[LDA] BaSrTe2O6 (space group Pm): a = 4.304 Å, unit-cell parameter b = 5.844 Å, unit-cell edge length c = 6.842 Å, crystallographic density D_x = 5.776 g/cm³, mean nearest-neighbour (NN) spacing = 2.033 Å, lattice parameter β (conventional cell) = 105.8 deg
[PBEsol] PtPdSi2 (space group Pmn2_1, no. 31): a = 3.559 Å, unit-cell parameter b = 5.544 Å, unit-cell edge length c = 5.967 Å, crystallographic density D_x = 10.09 g/cm³, mean nearest-neighbour (NN) spacing = 2.423 Å, minimum distance from Pt to its nearest neighbors = 2.432 Å
[PBE] InGa2AlAs4 (space group R3m, no. 160), uniaxial [0001] strain of -3%: a = 4.165 Å, unit-cell edge length c = 39.42 Å, crystallographic density D_x = 4.887 g/cm³, mean nearest-neighbour (NN) spacing = 2.475 Å, minimum distance from Al to its nearest neighbors = 2.432 Å, distance from Al to its farthest first-shell neighbor = 2.509 Å
[PBEsol] AgS (space group C2/c, no. 15), biaxially strained by -2.4% in the (001) plane: a = 5.907 Å, unit-cell parameter b = 4.127 Å, unit-cell edge length c = 6.364 Å, crystallographic density D_x = 6.240 g/cm³, mean nearest-neighbour (NN) spacing = 2.411 Å, minimum distance from S to its nearest neighbors = 2.411 Å
[rev-vdW-DF2] SnZrWSe6 (space group P3m1, no. 156), at p = 2 GPa: a = 3.637 Å, unit-cell edge length c = 17.83 Å, crystallographic density D_x = 7.053 g/cm³, mean nearest-neighbour (NN) spacing = 2.639 Å, minimum distance from Zr to its nearest neighbors = 2.659 Å, distance from Zr to its farthest first-shell neighbor = 2.666 Å
[r²SCAN] YSc2InN4 (space group Pmm2, no. 25), biaxially strained by -1% in the (001) plane: a = 3.258 Å, unit-cell parameter b = 4.615 Å, unit-cell edge length c = 6.607 Å, crystallographic density D_x = 5.846 g/cm³, mean nearest-neighbour (NN) spacing = 2.267 Å, minimum distance from In to its nearest neighbors = 2.308 Å
[PBEsol] Pd2GeSi (space group P2_1/m, no. 11), biaxially strained by -1.2% in the (001) plane: a = 5.598 Å, unit-cell parameter b = 3.432 Å, unit-cell edge length c = 6.258 Å, crystallographic density D_x = 8.660 g/cm³, mean nearest-neighbour (NN) spacing = 2.446 Å, minimum distance from Pd to its nearest neighbors = 2.417 Å
[PBEsol] In3GaPAs3 (space group Pmm2, no. 25): a = 4.190 Å, unit-cell parameter b = 4.194 Å, unit-cell edge length c = 11.89 Å, crystallographic density D_x = 5.325 g/cm³, mean nearest-neighbour (NN) spacing = 2.545 Å
[r²SCAN] La3YO6 (space group Cm, no. 8): a = 13.78 Å, unit-cell parameter b = 3.884 Å, unit-cell edge length c = 6.680 Å, crystallographic density D_x = 6.371 g/cm³, mean nearest-neighbour (NN) spacing = 2.343 Å, lattice parameter β (conventional cell) = 118.7 deg
[PBE] BeZn2 (space group Amm2), +1% biaxial strain in the (100) plane: a = 4.018 Å, unit-cell parameter b = 2.694 Å, unit-cell edge length c = 14.22 Å, crystallographic density D_x = 6.034 g/cm³, mean nearest-neighbour (NN) spacing = 2.526 Å, minimum distance from Zn to its nearest neighbors = 2.489 Å
[PBEsol] Zr3Mo3Si2 (space group R32, no. 155), biaxially strained by +2% in the (0001) plane: a = 7.389 Å, unit-cell edge length c = 8.615 Å, crystallographic density D_x = 7.554 g/cm³, mean nearest-neighbour (NN) spacing = 2.617 Å, minimum distance from Mo to its nearest neighbors = 2.571 Å, distance from Mo to its farthest first-shell neighbor = 3.204 Å
[PBE+U] Bi3CoO6 (space group P1, no. 1): a = 5.903 Å, unit-cell parameter b = 5.915 Å, unit-cell edge length c = 5.986 Å